First-principles data

Formula & Symmetry & System & Functional & Remark & Result \\
\hline
half-Heusler YNiSb & - & biaxially strained by +1.6% in the (001) plane, cell otherwise fixed & GGA-PBEsol & doubtful: the gap is so narrow that the bands may be inverted & hole eff. mass (directional harmonic avg.) 0.245 m0 \\
Ga$_{2}$S$_{2}$Te & I4$_{1}$md, tetragonal & ε_[100] = +0.5%, uniaxial & HSE & doubtful & hole eff. mass (directional harmonic avg.) 1.701 m0 \\
CsGaTe$_{2}$ & Ama2, orthorhombic & shear strain of +0.75% between the [100] and [001] directions & GGA-PBEsol & - & hole eff. mass (directional harmonic avg.) 0.572 m0; strain energy per atom -0.006 meV per atom; shear component of the stress tensor -0.004 GPa \\
C$_{6}$H$_{8}$N$_{2}$Se$_{2}$ & P2$_{1}$/c, monoclinic & - & PBEsol+D3 & - & hole eff. mass (directional harmonic avg.) 2.708 m0 \\
Ca$_{8}$BiPTe$_{4}$Br$_{2}$ & C222, orthorhombic & - & r²SCAN & - & hole eff. mass (directional harmonic avg.) 0.394 m0 \\
PdO$_{2}$F$_{2}$ & P$\bar{1}$, triclinic & - & r2SCAN+D3(BJ) & doubtful & hole eff. mass (directional harmonic avg.) 3.619 m0 \\
C4H3N3 & Pc & +4.5% uniaxial strain along [001], other dimensions held & rVV10 & - & hole eff. mass (directional harmonic avg.) 5.056 m0; strain energy per atom 3.605 meV per atom; uniaxial stress σ (positive in tension) 2.167 GPa \\
BaAg$_{2}$TiSSe$_{3}$ & Cm, monoclinic & - & r2SCAN-L & - & hole eff. mass (directional harmonic avg.) 0.390 m0 \\
ScGaBr6 & Fm-3m & on the lattice of YGaBr6 & mTASK & doubtful & hole eff. mass (directional harmonic avg.) 1.411 m0 \\
C$_{14}$H$_{16}$Cl$_{2}$N$_{2}$O$_{6}$ & P$\bar{1}$, triclinic & (100) biaxial strain, ε = -2.4% & r2SCAN+D4 & doubtful & hole eff. mass (directional harmonic avg.) 4.627 m0 \\
ordered Cd$_{0.5}$Hg$_{0.5}$S & Pna2$_{1}$, orthorhombic & (001) biaxial strain, ε = -1.5% & mTASK & - & hole eff. mass (directional harmonic avg.) 0.389 m0 \\
CdI2-type SiS$_{2}$ & - & - & DFT-LDA & - & hole eff. mass (directional harmonic avg.) 0.469 m0 \\
BP & P63/mmc & -0.75% biaxial strain in the (0001) plane & r²SCAN & - & hole eff. mass (directional harmonic avg.) 0.350 m0 \\
ordered In$_{0.75}$Al$_{0.25}$P$_{0.5}$As$_{0.5}$ & Cm, monoclinic & - & GGA-PBEsol & - & hole eff. mass (directional harmonic avg.) 0.134 m0 \\
CaCu$_{2}$SiSe$_{3}$Te & Ama2, orthorhombic & - & GGA-PBEsol & doubtful & hole eff. mass (directional harmonic avg.) 0.314 m0 \\
C14H4S12 & P-1 & -3% biaxial strain in the (001) plane & mTASK & doubtful & hole eff. mass (directional harmonic avg.) 1.903 m0 \\